DFT results

PBEsol gives a neutral Ba vacancy (next to 3 Ag and 4 Cu) in Ba4Ag3Cu [Pmm2] (32-atom cell) a N(E) within ~0.4 eV of EF of 0.724 states/eV per atom. r2SCAN+SOC predicts that La2Cu4Zn3Ga [P-4m2, #115] has a N(E) within ~0.4 eV of EF of 0.619 states/eV per atom. rev-vdW-DF2 gives Au_Ta in C40 tantalum disilicide [P6422, #181] (11.1% Au substitution) a N(E) within ~0.4 eV of EF of 0.308 states/eV per atom. rVV10 gives a neutral Mo-on-Te antisite (site 4 of 6) in TiMo3S2Te6 [P3m1] (36-atom cell) a N(E) within ~0.4 eV of EF of 0.516 states/eV per atom. r2SCAN gives a vanadium-for-Mn substitution in A-site-ordered perovskite EuCu3Mn4O12 (1 out of 8) (remark: not the ground state; doubtful: the cells may be in different spin or electronic states, so their differences needn't come from the stated change) a N(E) within ~0.4 eV of EF of 0.285 states/eV per atom, a degree of spin polarisation around EF of 27.10 % and a total spin magnetic moment of the cell of 38.83 Bohr magnetons. PBEsol gives neutral V_W in WPt2Ni2 [C2/m, #12] (30-atom supercell) a N(E) within ~0.4 eV of EF of 1.118 states/eV per atom. HSE12s predicts that a neutral Cu vacancy in Heusler HfCu2Al [Fm-3m] (32-atom cell) has a N(E) within ~0.4 eV of EF of 0.243 states/eV per atom. PBEsol predicts that Heusler MnCo2Ge has a N(E) within ~0.4 eV of EF of 0.402 states/eV per atom, a degree of spin polarisation around EF of 64.71 % and a maximum atom-resolved spin moment of 2.982 Bohr magnetons. Experimentally, it has an ordered moment of 3.6 μB (L21, for Mn).